According to transition-state theory on ωB97M-V//r2SCAN+rVV10, the reaction O-H* + Mo(NtBu)2(NMe2)2 → O-Mo(NtBu)2(NMe2)* + HNMe2 (Mo(NtBu)2(NMe2)2 = bis(tert-butylimido)bis(dimethylamido)molybdenum) at a full inhibitor layer of acetic acid (bound by AcOH + OH* → C2H3O2* + H2O; 3.4 per nm²) on amorphous SiO2 with 4.1 OH per nm² (1.45 nm² cell, gas at 10 Pa) (remark: not checked against measurements; an unconfirmed saddle; one patch of a glass that a learned potential made; the slab has a lower form; with estimated vibrations) has an Arrhenius parameter Ea for the rate constant from the adsorbed state at 250 °C of 0.61 eV, a lg(k/s⁻¹) for the reaction starting from the adsorbed state, 250 °C of 5.6 and a log10 of the reaction probability per surface collision at 250 °C of -6.5.